DFT results

Sn₂InNi₂, film with its surfaces parallel to the (100) planes, approximately 9 Å in thickness, {100}-oriented with respect to the parent tetragonal axes by v2-sregTM → density of states within about 0.2 eV of the Fermi energy 0.452 states/eV per atom
Cr8Ni [C2/m] by BEEF-vdW → density of states within about 0.4 eV of the Fermi energy 1.177 states/eV per atom
copper germanium selenide (Cu₂GeSe₃) [Cmc2₁], (010) surface, 10.1 Å thick by r²SCAN → surface energy per unit area 0.30 J/m²
Ag₃Rh₂Mg₄(10-10) slab [P-3m1], 11.5 Å thick by mBEEF (remark: doubtful: it includes the strain energy of another functional's geometry) → surface energy per unit area 1.40 J/m²
Pb₅S₂I₆ [C2/m], ultrathin sheet, 3L by HSE06 → computed minimum direct band gap 2.518 eV, hole eff. mass (directional harmonic avg.) 1.033 m0 [experiment: bulk Pb5S2I6 (C2/m): optical gap = 2.0 eV (single crystal, 298 K, approximate value, reflectance)]
AlCoRhRu [P3m1] by r²SCAN → magnetization M 0.71 Bohr magnetons per atom
W₂Zr [P6₃/mmc] by r²SCAN → ΔHf -0.11 eV atom⁻¹
SnTa₃ [Pm-3n], Pb_Ta, site fraction 1/24 by r2SCAN+SOC → density of states within about 0.4 eV of the Fermi energy 0.703 states/eV per atom
MnNi3S4 [P-43m], Se substituting for S, 1 in 16 by HSE06 → substitution energy 0.25 eV
TiZr₄HfN₆ [P3m1], neutral V_N (site 6 of 6), supercell size: 36 atoms, reference: pure elements by HSE06 (remark: doubtful: it includes the strain energy of another functional's geometry) → energy of formation 3.32 eV
Ir₂ErSi₂(100) slab [I4/mmm], 4.0 Å thick by r²SCAN (remark: doubtful) → density of states within about 0.2 eV of the Fermi energy 1.345 states/eV per atom
Al₄MgLi₃ [P-4m2], neutral Mg_Al (next to 4 Al and 8 Li), supercell size: 32 atoms by r²SCAN → average outward movement of the atoms coordinating the defect site 0.022 angstrom, maximum host-atom displacement 0.039 angstrom